Computed values

| Formula | Symmetry | Case | Theory | Remark | Result |
|---|---|---|---|---|---|
| bare Ru(0001) slab | - | reaction [I]* + Hf(NMe2)4 → NMe2* + [I]Hf(NMe2)3 (Hf(NMe2)4 = tetrakis(dimethylamido)hafnium) at a full inhibitor layer of iodoethane (bound by EtI → C2H4* + I* + ½ H2; 2.5 per nm²), in-plane cell area 1.57 nm², pressure of the gas 10 Pa | transition-state theory on r²SCAN+rVV10 | not checked against measurements; from a constrained structure, not a true saddle; the products lie above the transition state; with estimated vibrations | log10 of the net rate per site in s⁻¹, ignoring competing reactions (150 °C) -17.1; log10 of the net rate per site in s⁻¹, ignoring competing reactions (250 °C) -13.9; log10 of the net rate per site in s⁻¹, ignoring competing reactions (350 °C) -12.6 |
| CH3CH2CHCH2* dissociation to CH3CHCHCH2* + H* at the (211) surface of rhodium | - | - | rev-vdW-DF2 | - | C-H distance in the transition state (breaking bond) 1.40 Å; magnitude of the transition state's imaginary frequency (rigid slab) 556 cm-1; net Bader charge on the adsorbate in the transition state -0.02 e; zero-point correction to the forward barrier -0.11 eV |
| C2H5(a) → CH3CH(a) + H(a) on RhAl(110)-Al/Rh | - | - | optB88-vdW//rev-vdW-DF2 | the same calculation in rev-vdW-DF2 missed its lab check | activation barrier from the adsorbed reactant 0.67 eV |
| amorphous InGaZnO4 of low density (4.75 g/cm³) | - | In atom (neighbours O at 2.07, 2.08, 2.09, 2.26 and 2.49 Å; nearest metal Ga at 3.21 Å; 2.81 Å from the defect) at interstitial H (charge +1; as a hydroxyl; nearest metals In at 2.7 Å, In at 2.8 Å, Zn at 2.9 Å, In at 3.2 Å and In at 3.6 Å) | LAK on r²SCAN geometries | such values missed their lab check, which had only other elements; a learned potential made the glass; includes a lasting rearrangement of the glass | quadrupole coupling C_Q of ¹¹⁵In 297 MHz; field-gradient asymmetry η 0.72 |
| one O-for-Si substitution 5.1 Å deep in PtSi(011) with Si termination | - | lattice constants ordered b < a < c, oxygen displaced from the site upon relaxation | rev-vdW-DF2 | - | height of O above the clean surface's top atoms -4.18 Å; displacement of O from the lattice site 1.26 Å; distance from O to the nearest Si 1.67 Å; Bader charge of O -1.23 e; largest displacement of a host atom 0.22 Å |
| the gas-phase dissociative electron attachment e⁻ + Te(CF3)Cl → TeCl⁻ + CF3 | - | - | PBE0-D3(BJ)//ωB97X-D3(BJ) | not checked against measurements | thermochemical threshold energy at 0 K -0.28 eV |
| cubic copper (Cu) | #225 | pair of substitutional Cl and S atoms on the Cu sublattice, 108-site supercell, 3.03 Å apart, on lattice sites 2.53 Å apart, sharing no host neighbours | r2SCAN | - | shortest S-Cu distance 2.31 Å; displacement of S off the lattice site 0.29 Å |
| orthorhombic zirconium(IV) oxide (ZrO2) | #29 | substitutional aluminum impurity at the zirconium site (AlZr) | r²SCAN with HSE06 band edges | this method missed its lab check on levels | zero phonon line (electron capture at charge 0) 4.36 eV; relaxation energy (electron capture at charge 0) 1.24 eV; mean phonon energy (electron capture at charge 0) 55 meV; lower bound on the Huang Rhys factor (electron capture at charge 0) 22.5; classical barrier to nonradiative capture (electron capture at charge 0) 1.96 eV; emission width at 300 K (electron capture at charge 0) 0.70 eV |
| F⁻-mediated splitting of Si(OH)F2-OSiH3 (SiO2 model cluster) at its Si–O bond under aqueous conditions | - | no further explicit waters, etchant at 1 mol/L, associative path | r²SCAN-D4/SMD//B3LYP-D4 | this method missed its lab check; the change with temperature is unreliable; with so few waters the separated reactants lie too high, so the etchant seems too reactive | log10 of the Eyring rate per bond in s⁻¹ (80 °C, 1 mol/L of etchant) 0.2 |
| Ru_Hf point defect in suspended monolayer 1T-HfS2 | - | - | dielectric-dependent range-separated hybrid r²SCAN | such values missed their lab check | transition level above valence band (-1/-2) 2.31 eV; transition level below conduction band (-1/-2) 0.74 eV; transition level relative to the vacuum level (-1/-2) -5.18 eV |
| rutile cell of 8 TiO2 formula units with 1 Ti replaced with Nd and 1 H inserted interstitially | - | lowest-energy configuration found, relaxed to zero stress, space group P1, parent rutile axes with a ≤ b | LDA | the same calculation in r2SCAN+rVV10 missed its lab check; the rutile cell is partly reconstructed; the cell is polar, so this may be a frozen ferroelectric's response; undoped rutile TiO2 comes out much too soft | soft-mode frequency along a 217 cm-1; soft-mode frequency along b 58 cm-1; soft-mode frequency along c 116 cm-1; soft-mode share of the ionic permittivity along a 0.46; soft-mode share of the ionic permittivity along b 0.11; soft-mode share of the ionic permittivity along c 0.33 |
| P adatom layer on the (0001) face of cobalt | - | slab cell with a surface area of 0.85 nm² | r²SCAN+rVV10//rev-vdW-DF2 | not checked against measurements; its magnetic state may differ from rev-vdW-DF2's | mean formation energy per adsorbate (16.5 per nm², against PH3(g) and H2(g)) -0.81 eV; mean formation energy per adsorbate (18.8 per nm², against PH3(g) and H2(g)) -0.72 eV |
| the aqueous equilibrium [WO2F3(H2O)]⁻ + HF ⇌ [WOF4(OH)]⁻ + H2O | - | - | r²SCAN-D4/SMD//B3LYP-D4 with 12 explicit outer waters | not checked against measurements, and ωB97M-V/SMD's mean absolute error on binding constants is 1.8 log units | log10 of the equilibrium constant at 25 °C -3.1 |
| wurtzite AlN with Lu on 33.3% of the cation sites | - | (0001) film at +1% biaxial strain, one quasi-random Al32Lu16N48 cell, uniform polarization reversal through the layered hexagonal structure | r²SCAN+rVV10 | not checked against measurements | switching barrier 256.8 meV per formula unit; energy of the reversed state relative to the start, with the dopants left in place 1.7 meV per formula unit; spontaneous polarization (half the charge switched along c) 103.0 μC/cm² |
| bare (001) face of TiSi2 in the C54 structure (Strukturbericht notation) | - | HfCl4 adsorbed on a full inhibitor layer of pyridine (bound by pyridine → C5H4N* + H*; 3.8 per nm²), less one molecule per cell,, in-plane cell area 1.57 nm² | r²SCAN+rVV10 | the slab has a lower form | shortest distance from the molecule's Cl to the surface's Ti 2.52 Å; shortest distance from the molecule's Hf to the surface's Si 2.67 Å; height of the precursor's Hf above the undisturbed layer's top heavy atom -1.5 Å; net Bader charge of the adsorbed molecule -0.45 e |
| decomposition of adsorbed MoO(NH3)Cl4 to adsorbed MoOCl4 and NH3 over the Mo/N-terminated (001) surface of β-Mo2N | - | - | rev-vdW-DF2 | this method puts whole depositions too far uphill; the program warned about an electronic state | reaction energy (each species adsorbed separately) -1.54 eV |
| (0001)-oriented wurtzite Al0.67Sc0.33N between shorted (111)-oriented platinum electrodes | - | 8 cation planes thick, ordered alloy with zigzag chains of the rarer cation, fcc Pt strained to fit the film, abrupt single-domain model, with 1/3 N removed for each outermost cation at its top interface, polarized toward the top interface | r²SCAN+rVV10 | not checked against measurements | shift of the top interface's electron barrier from the stoichiometric interface's -1.90 eV |
| β-Si3N4 | P63/m | C on Si's site next to Hf on Si's site, charge -1, C1 but nearly Cs symmetry, local vibrational mode: the only one, mainly a stretch of N-C | HSE06 at r²SCAN's lattice | - | harmonic wavenumber 1294 cm-1 |
| tetragonal (P42/nmc) Hf0.25Zr0.75O2 with Ce on 6.25% of the cation sites | - | stress-free, one quasi-random Zr23Hf7Ce2O64 cell | r²SCAN+rVV10 | this method missed its lab check | mean static permittivity (at fixed strain) 52.4; lowest principal static permittivity (at fixed strain) 19.4; middle principal static permittivity (at fixed strain) 67.3; highest principal static permittivity (at fixed strain) 70.5 |
| free-standing HfO2 slab (parent phase: tetragonal P42/nmc, orientation: (001), cation layers: 2) | - | orientation given for a 3.6 × 3.6 × 5.2 Å bulk cell, each surface carrying 2 adsorbed H2O per 25 Å² | r²SCAN+rVV10 | not checked against measurements; the film left that phase as it relaxed, and what it became depends on the search; sensitive to the arrangement of H; the k-mesh can miss a band edge | ionisation energy (mean of both faces) 5.64 eV; electron affinity (mean of both faces) 0.74 eV; computed band gap (counting any surface states) 4.90 eV |
| monoclinic hafnium zirconate (HfZrO4) | #7 | substitutional lanthanum impurity at the hafnium site (LaHf), polar orthorhombic phase, Hf and Zr in alternate (001) planes, charge 0, spin 1/2, about C1 symmetry, nucleus: Hf with 7 O at 2.09 to 2.20 Å, 2.13 Å from the atom with the most spin | HSE06 | a lower, rearranged state exists; the defect's images may have set the spin's place | net spin on the atom (in its Voronoi cell) -0.007 electrons; net p spin on the atom (in its PAW sphere) -0.001 electrons; net d spin on the atom (in its PAW sphere) -0.007 electrons |
| amorphous 1:1:2 indium-gallium-zinc oxide | - | O atom (bonded to 2 In and 2 Zn at 1.98 to 2.13 Å), pristine, quenched model 2 | r2SCAN | such values missed their lab check; a learned potential made the glass; the sign means little, as η is near 1 | quadrupole coupling C_Q of ¹⁷O -1.71 MHz; field-gradient asymmetry η 1 |
| tetragonal (P42/nmc) HfO2 with Nd on 6.25% of the cation sites and compensating vacancies on 1.56% of the O sites | - | clamped to the polar phase's (001) plane at -2% biaxial strain, in its own lowest orientation, one quasi-random Hf30Nd2O63 cell | HSE06 on r²SCAN+rVV10 geometries | not checked against measurements; the tetragonal cell is distorted, and is tetragonal only on average; 4f levels left out | computed band gap (counting any defect levels) 5.94 eV |
| the reaction AlH(CH3)2* + TaI5* → AlH(CH3)2I* + TaI4* on Al-terminated Al3Ta(110) | - | - | optB88-vdW//rev-vdW-DF2 | the same calculation in rev-vdW-DF2 missed its lab check; only an estimate, as no saddle converged | activation barrier from the separately adsorbed reactants 0.61 eV |
| non-crystalline Ga2O3 | - | Ga atom (neighbours O at 1.82, 1.85, 1.90, 1.92 and 2.25 Å; nearest metal Ga at 2.82 Å; 4.59 Å from the defect) at an O vacancy (charge +1; the missing O was bonded to 3 Ga; nearest metals Ga at 1.9 Å, Ga at 2.2 Å, Ga at 2.6 Å, Ga at 2.7 Å and Ga at 2.9 Å) | r2SCAN | a learned potential made the glass; this form is never the stable one in HSE06 | net s spin on the atom (in its PAW sphere) 0.007 electrons; net p spin on the atom (in its PAW sphere) 0.006 electrons; net d spin on the atom (in its PAW sphere) 0.001 electrons |
| (2×1)-reconstructed Si0.5Ge0.5(100) with each dimer atom capped by one H | - | reaction PH3 → PH2* + H* (opening one of the surface's Si-Ge bonds), in-plane cell area 1.22 nm², pressure of the gas 10 Pa | transition-state theory on r²SCAN+rVV10 | this method missed its lab check on sticking probabilities; one random arrangement of the alloy; the product can fall back, so it assumes a further step that takes 1 s | log10 of the net rate per site in s⁻¹, ignoring competing reactions (150 °C) -15.9; log10 of the net rate per site in s⁻¹, ignoring competing reactions (250 °C) -12.7; log10 of the net rate per site in s⁻¹, ignoring competing reactions (350 °C) -10.5; log10 of the net rate per site in s⁻¹, ignoring competing reactions (450 °C) -9.8 |
| freestanding corundum-type Al2O3 (α phase, R-3c) nanosheet with (01-12) faces and a thickness of 3 cation layers | - | hkl relative to a 4.8 Å × 4.8 Å × 13.0 Å cell, unpassivated | one-shot HSE06 on r²SCAN+rVV10 orbitals and geometries | this method missed its lab check; the k-mesh can miss a band edge | ionisation energy (from the bulk band edge, face with the higher vacuum level) 9.78 eV; ionisation energy (from the bulk band edge, face with the lower vacuum level) 7.90 eV |
| gaseous Ta(NtBu)(NH2)3 | - | name: triamido(tert-butylimido)tantalum | ωB97M-V//ωB97X-D3(BJ) | not checked against measurements | vertical ionization energy 8.44 eV; adiabatic ionization energy 7.68 eV |
| gaseous GaOBr | - | name: bromooxogallium | B2GP-PLYP-D3(BJ)//ωB97X-D3(BJ) | not checked against measurements | vertical ionization energy 10.28 eV; adiabatic ionization energy 10.03 eV; vertical electron affinity 0.81 eV; adiabatic electron affinity 1.72 eV; anion vertical detachment energy 2.78 eV |
| amorphous 1:4:1 indium-gallium-zinc oxide | - | O atom (bonded to 1 In and 2 Ga; 3.01 Å from the defect) at an O vacancy holding one H (charge -1; as H on metal; the missing O was bonded to 1 In and 2 Ga; nearest metals Ga at 1.4 Å, In at 1.9 Å, Ga at 2.1 Å, In at 3.4 Å and Ga at 3.5 Å) | LAK on r²SCAN geometries | such values missed their lab check; a learned potential made the glass; metals trap two of the electrons, and in HSE06 such forms are almost never as stable as charge +1 | quadrupole coupling C_Q of ¹⁷O 4.03 MHz |
| gas-phase oxidative addition Ru(PhEt) + H2 → RuH2(PhEt) | - | PhEt: ethylbenzene | PBE0-D3(BJ)//ωB97X-D3(BJ) (ωB97X-V for some structures) | the same calculation in ωB97M-V missed its lab check on transition metals' reaction enthalpies | reaction enthalpy at 298 K -135.0 kJ/mol |
| otherwise H-covered Si0.75Ge0.25(001)-2×1, strained to the lattice of Si (−1.0%) | - | reaction B2H6(g) → BH3* + BH3(g) (dissociative adsorption) at the two atoms of one dimer (bare Si and bare Si), 2.36 nm² cell | ωB97M-V//r²SCAN+rVV10 | not checked against measurements; one random arrangement of the alloy | adsorption energy before reaction (negative if bound) -0.36 eV; reaction energy (from the separated reactants to the separated products) -0.24 eV |